Calculated properties

Al3As2Sb (I-4m2); WC; theoretical band gap: 1.1 eV